Simulation summary

thiophene adsorbed on α-cristobalite SiO2(101) with 2.4 OSiMe3 and 2.4 OH per nm², coverage 0.61 × 10¹⁴ cm⁻², molecular state / rev-vdW-DF2//r2SCAN+rVV10 (remark: not checked against measurements; one of several forms of this termination) / adsorption energy, defined as E(adsorbate/surface) − E(surface) − E(free adsorbate) -0.46 eV
CH3COOH* on bare Cu2O(111), coverage 0.81 × 10¹⁴ cm⁻², molecular state / HSE06-D3//r2SCAN+rVV10 / adsorption energy, defined as E(adsorbate/surface) − E(surface) − E(free adsorbate) -1.68 eV
atomic F adsorbed on Cu(100), with half a layer of Cl in fourfold hollows (c(2×2)), θ = 0.99 nm⁻² / RPBE (remark: not checked against measurements) / adsorption energy, defined as E(adsorbate/surface) − E(surface) − E(free adsorbate) -2.73 eV / energy of adsorption from half an isolated F2 molecule -1.75 eV
PH3 adsorbed on amorphous HfO2 with 6.7 F per nm², coverage 0.84 per nm², intact / r2SCAN+rVV10 (remark: not checked against measurements; one small patch, and a learned potential made the glass; the surface is metastable, as it has a lower form; a bond of the surface opens) / adsorption energy, defined as E(adsorbate/surface) − E(surface) − E(free adsorbate) -0.87 eV